Co replacing Ag (CoAg) in BaScAgS₂Se (No. 63) (1-in-6 replacement) was studied in PBEsol, where its substitution energy equals 0.19 eV.
Within SevenNet-0 (machine-learned potential), Pt substituting for Ni in YNi4Zn8 (C2/m) (1 in 8) is found to have a substitution energy of -0.77 eV.
Within OFR2, Bi substituting for Nb in NbPd2 (Immm) (1 in 9) (remark: doubtful: it includes the strain energy of another functional's geometry) is found to have a substitution energy of 1.62 eV.
Within r²SCAN, Y replacing vanadium (Y_V) in CV₂ (No. 164) (1-in-18 replacement) is found to have a substitution energy of 3.03 eV.
Within PET-OMat-S (machine-learned potential), Hf replacing Zr (HfZr) in Zr₄Nb₂C₃N₃ (No. 12) (1-in-12 replacement) is found to have a substitution energy of -0.12 eV.
Within r²SCAN, Sb substituting for Zn (site 2 of 6) in MgZn6Se5Te2 (R3m) (1 in 18) is found to have a substitution energy of 2.73 eV.
Se replacing P (SeP) in Zn₃PBrI₂ (No. 6) (1-in-4 replacement) was studied in HSE06 (remark: doubtful: it includes the strain energy of another functional's geometry), where its substitution energy equals 0.79 eV.
Within HSE06, Ge substituting for In in Sc3InS (R-3m) (1 in 7) (remark: doubtful: it includes the strain energy of another functional's geometry) is found to have a substitution energy of 0.55 eV.
Within r²SCAN+SOC, Si replacing C (SiC) (next to 6 Nb) in TaNb₂MoC₂ (No. 156) (1-in-8 replacement) (remark: doubtful: it includes the strain energy of another functional's geometry) is found to have a substitution energy of 3.74 eV.
Cd replacing Ga (CdGa) (site 1 of 2) in Mg₂Ga (No. 159) (1-in-18 replacement) was studied in PBEsol, where its substitution energy equals 0.34 eV.
Within HSE06, As replacing Te (As_Te) (4-fold site) in Cr₄VTe₈ (No. 164) (1-in-16 replacement) (remark: doubtful: it includes the strain energy of another functional's geometry) is found to have a substitution energy of 1.28 eV.
Within PBEsol, Pb replacing Bi (PbBi) in Ba₂SnBiO₆ (No. 225) (1-in-4 replacement) is found to have a substitution energy of 0.38 eV.
Ag substituting for Au in TmNi4Au (F-43m) (1 in 4) was studied in HSE06 (remark: doubtful: it includes the strain energy of another functional's geometry), where its substitution energy equals -8.10 eV.
Within PBEsol, O replacing F (OF) in Rb₂OsF₂Br₄ (No. 12) (1-in-8 replacement) is found to have a substitution energy of 1.18 eV.
Within optB88-vdW, S replacing N (SN) (site 3 of 7) in Y₂Sc₃In₂N₇ (No. 160) (1-in-21 replacement) (remark: doubtful: it includes the strain energy of another functional's geometry) is found to have a substitution energy of 0.73 eV.
Ga replacing Hg (GaHg) in CdHgZn₂Te₄ (No. 8) (1-in-4 replacement) was studied in optB88-vdW (remark: doubtful: it includes the strain energy of another functional's geometry), where its substitution energy equals -0.02 eV.